With DFT-PBE, we obtain for the (10-10) surface of VTaC2 [R-3m] (4.4 Å film) an E_surf of 3.5 J/m^2. Calculations on a (10-10)-oriented surface of wurtzite LiCl (film thickness 6.8 Å) with MACE-MPA-0 (machine-learned potential) yield an E_surf of 0.2 J/m^2. Calculations on the (110) surface of MoB4 [Immm] (15.2 Å film) with revPBE (remark: doubtful: it includes the strain energy of another functional's geometry) yield an E_surf of 1.8 J/m^2. With r2SCAN+D3(BJ), we obtain for a (1 0 0)-oriented surface of SnSi4CGe4 [Imm2] (film thickness 3.8 Å) (remark: doubtful: it includes the strain energy of another functional's geometry) an E_surf of 1.0 J/m^2. Calculations on a (1 0 0)-oriented surface of Na3BiO4 [I-42m] (film thickness 7.9 Å) with DFT-PBE yield an E_surf of 0.7 J/m^2. With PBE+D3, we obtain for a (11-20)-oriented surface of NaGeN [P6_3mc] (film thickness 9.3 Å) (remark: doubtful: it includes the strain energy of another functional's geometry) an E_surf of 1.0 J/m^2. Calculations on a (1 1 0)-oriented surface of Heusler TiRu2Al [Fm-3m] (film thickness 8.5 Å) with DFT-PBE (remark: doubtful: it includes the strain energy of another functional's geometry) yield an E_surf of 2.3 J/m^2. With DFT-PBE, we obtain for a (1 0 0)-oriented surface of SiGeO4 [P-42_1m] (film thickness 4.4 Å) an E_surf of 0.2 J/m^2. Calculations on the (101) surface of Pt3Al [I4/mcm] (4.5 Å film) with MEAM (force field) (remark: doubtful) yield an E_surf of 1.8 J/m^2. With AM05, we obtain for a (10-10)-oriented surface of WN [P6_3mc] (film thickness 10.0 Å) (remark: doubtful: it includes the strain energy of another functional's geometry) an E_surf of 1.4 J/m^2. With DFT-r2SCAN, we obtain for a (0001)-oriented surface of GaAs [R-3m] (film thickness 13.3 Å) an E_surf of 1.3 J/m^2. As measured, GaAs (F-43m) has a surface energy of 0.87 J/m² ((110) face, fracture energy, fracture experiments). Calculations on a (0 0 1)-oriented surface of RuIn3 [P4_2/mnm] (film thickness 10.9 Å) with DFT-PBEsol yield an E_surf of 1.5 J/m^2. With DFT-PBE, we obtain for a (0 1 0)-oriented surface of CdZnTe2 [Cm] (film thickness 8.8 Å) (remark: doubtful: it includes the strain energy of another functional's geometry) an E_surf of 0.2 J/m^2. Calculations on a (1 1 0)-oriented surface of B2 FeCo [Pm-3m] (film thickness 11.9 Å) with DFT-PBEsol yield an E_surf of 2.6 J/m^2. Calculations on the (11-20) surface of Ti2NO [R-3m] (7.5 Å film) with DFT-PBEsol yield an E_surf of 2.6 J/m^2. With revPBE, we obtain for the (010) surface of LuTaO4 [Pc] (5.0 Å film) (remark: doubtful: it includes the strain energy of another functional's geometry) an E_surf of 0.3 J/m^2.